r²SCAN+rVV10 gives the (111) surface of NaLiCa4Sb2O2 (space group P-4m2) a surface energy σ of 0.8 J/m2. r²SCAN+rVV10 gives RbLiHgTe2 (0 1 1) (space group Pnma) a surface energy σ of 0.4 J/m2. r²SCAN+rVV10 predicts that ordered Ag3Sn1.5Ge1.5Si2P6 (1 0 1) (space group Cm) (remark: may be polar) has a surface energy σ of 1.0 J/m2. r²SCAN+U gives Bi2MnHfO6 (10-11) (space group R3) (remark: may be polar) a surface energy σ of 0.9 J/m2. r²SCAN+rVV10 gives RbAgCdTe2 (2 0 1) (space group Pnma) (remark: may be polar) a surface energy σ of 0.4 J/m2. r²SCAN gives Ho2HfO2N2 (1 1 1) (space group Pbam) a surface energy σ of 1.3 J/m2. r²SCAN+rVV10 predicts that W5Mo (1 3 1) (space group Cmmm) has a surface energy σ of 3.8 J/m2. r²SCAN gives the (001) surface of Cu2CdSiS4 (space group I-42m) a surface energy σ of 0.4 J/m2. r²SCAN gives SrCdInSbO6 (0001) (space group R3) a surface energy σ of 0.7 J/m2. r²SCAN+rVV10 predicts that the (170) surface of Cu2Be13Te14 (space group P2221) has a surface energy σ of 0.6 J/m2. r²SCAN predicts that ordered K0.5Li0.5LuO2 (0001) (space group P-3m1) (remark: may be polar) has a surface energy σ of 2.1 J/m2. r²SCAN predicts that Ge3P5 (0 1 0) (space group Cm) has a surface energy σ of 1.0 J/m2. r²SCAN+rVV10 gives Zn4In2As3I5 (0 1 0) (space group Pmm2) a surface energy σ of 0.3 J/m2. r²SCAN predicts that Co3Ir (20-21) (space group P6_3/mmc) has a surface energy σ of 2.5 J/m2. r²SCAN+rVV10 predicts that PbLa2S4 (1 0 0) (space group I-42d) (alternative termination) (remark: may be polar) has a surface energy σ of 0.9 J/m2. r²SCAN gives the (041) surface of Li4ZnGa2 (space group Cmcm) a surface energy σ of 0.8 J/m2.